Computed values

When a Ti atom (bonded to 5 N at 2.02 to 2.19 Å and 1 Cl at 2.54 Å; bonded to the added Cl; in the electrode's outer plane) at Cl on O's site (2.3 Å into the monoclinic ZrO2(010) from the electrode's outer plane) in a stack of metal-insulator-metal stack of monoclinic (010) ZrO₂ with (001) TiN electrodes is calculated with LAK ΔSCF on r2SCAN geometries (remark: atoms' shifts narrowly missed their lab check; one small model of the interface; the stack has a lower, rebuilt form; includes a wider rearrangement of the stack; the stack's own moments are left out), the Fermi-level-referenced Ti 2p3/2 binding energy (calibrated with one measured line) is 454.83 eV and the Ti 2p binding energy shift with respect to the average peak position within the electrode without the defect is -0.17 eV.

We ran r2SCAN ΔSCF on HSE06+D3(BJ) geometries on a W atom (bonded to 5 Se at 2.47 to 2.54 Å; 3.0 Å from the defect's centre; 2.9 Å into the monolayer WSe2 from the other interface) at a Se vacancy with added 2 F (charge -2; 1.2 Å into the monolayer WSe2 from the interface) in a stack of monolayer WSe₂ capped with amorphous HfO₂ (remark: atoms' shifts narrowly missed their lab check; one small model of the interface) and found that its ΔEB(W 4f) relative to the mean defect-free monolayer WSe₂ line is -1.19 eV.

We ran RPBE//r2SCAN+rVV10 on the etch step (*Ge)2(*GeH)Ge(OCH3) + H2O(g) → (*Ge)2Ge(OCH3)(OH) + *GeH2 (H2O breaking the Ge-Ge dimer bond) on dimerized Ge(100)-(2×1) with one terminal Ge-H bond per dimer atom (1.28 nm² supercell) (remark: r2SCAN+rVV10 missed its lab check on barriers) and found that its Ea (from the adsorbed state) is 1.35 eV, its TS energy relative to isolated reactants is 1.28 eV and its backward barrier is 0.85 eV.

We ran PBEsol on the band of the Ir-H stretch of IrH bonded to 9 Ir (one mode per cell) at the reacting site before the step Br* + H* → HBr (earlier: HBr dissociates at a bond to H) on clean Ir(111) (1.0 nm² supercell) (remark: not checked against measurements) and found that its IIR per cell (E ⊥ surface) is 0.3 km/mol.

We ran LDA on antipolar o-Hf₀.₇₅Zr₀.₂₅O₂ (Pbca) with 6.25% Mg cation substitution compensated by 3.12% vacancies on the O sublattice (no applied stress, one SQS realization with cell contents Hf₂₃Zr₇Mg₂O₆₂) (remark: not checked against measurements) and found that its relative energy with respect to the ferroelectric Pca2_1 phase is -17.1 meV per formula unit.

We ran r2SCAN molecular dynamics on the recoil ejection of Se from the surface of WSe₂ monolayer (kick 50° from the outward normal at a random open azimuth to the outermost Se, which has 3 Se-W bonds to the surface, 1.51 nm² cell at 0 K, single trajectory after a 7.022 eV recoil) and found that its rise in potential energy 21.75 fs into the simulation is 2.37 eV, its rise in potential energy 52.2 fs into the simulation is 5.23 eV, its rise in potential energy 91.16 fs into the simulation is 5.85 eV, its rise in potential energy 127.16 fs into the simulation is 6.04 eV, its rise in potential energy 175.16 fs into the simulation is 5.96 eV and its rise in potential energy 217.16 fs into the simulation is 5.74 eV.

When a ruthenium dopant on an aluminum site in trigonal Ni₂Al₃ (P3̄m1, trigonal) (energetically preferred site among the inequivalent ones) is calculated with optB86b-vdW on r2SCAN geometries (remark: not checked against measurements), the heat of solution of ruthenium (references: bulk Ru and bulk Al) is 2.04 eV.

We ran HISS on nickel at an interstitial site in α-aluminum(III) oxide (M_tot = 2 μ_B at q = +2, M_tot = 1 μ_B at q = +1) (remark: such values missed their lab check) and found that its vertical PL energy, conduction band electron captured by the defect at q = +2 is 2.75 eV, its vertical optical ionization energy, electron to the conduction band, initial charge state +1 is 5.97 eV, its vertical transition energy for radiative hole capture, initial charge state +1 is 3.48 eV and its vertical photoionization energy for hole emission from charge state +2 is 6.70 eV.

We ran r2SCAN+rVV10 on a cluster of 3 Ru atoms on a MoTe₂ monolayer (lowest total energy among the structures sampled, no cluster-surface reaction) (remark: this method missed its lab check; an atom lies within the surface; includes the cost of raising sunken adatoms to the surface; rests on an intact structure that is metastable against reacting with the surface) and found that its −E_form per atom of the adsorbed cluster, relative to isolated adatoms (positive = stable) is -0.74 eV and its single-atom removal energy, referenced to an isolated adatom on the surface is 0.19 eV.

When (Mg, Si)-codoped w-AlN with Mg on 8.33% and Si on 8.33% of cation sites ((0001) film, -3% biaxial strain, Al₄₀Mg₄Si₄N₄₈ SQS cell, homogeneous polarization switching via the h-BN-like structure) is calculated with HSE06 on r2SCAN+rVV10 geometries (remark: not checked against measurements), the polarisation switching barrier is 661.9 meV per formula unit.

When ScCl₃ on Al/Sc-terminated Al₃Sc(111) with 5.2 preadsorbed C₂H₅ per nm² (1.16 nm² surface supercell) is calculated with rev-vdW-DF2, the net adsorbate charge (Bader partitioning of the electron density) is -0.14 e, the change in work function due to adsorption is 1.44 eV and the highest-frequency harmonic mode of the adsorbate is 426 cm⁻¹.

We ran PBEsol ΔSCF on r2SCAN+rVV10 geometries on a C atom (in C8H19N2Ta; bonded to 2 H, N and C; one of 2 alike) of the adsorbed product of the step O-H* + O-Ta(NtBu)(NEt2)2* → (O)2Ta(NtBu)(NEt2)* + HNEt2 (earlier: Ta(NtBu)(NEt2)3 binds at O-H and loses NEt2 as HNEt2) on non-crystalline InGaZnO₄ carrying 6.9 OH per nm² of surface (adsorbed at a surface density of 0.86 × 10¹⁴ per cm²) (remark: not checked against measurements; one small patch, and a learned potential made the glass; the surface is metastable, as it has a lower form; the product may have lower forms) and found that its core-level C 1s binding-energy shift (relative to C bonded to 2 H, N and C in gaseous Ta(NtBu)(NEt2)3, a mean over 6 such atoms) is -1.00 eV.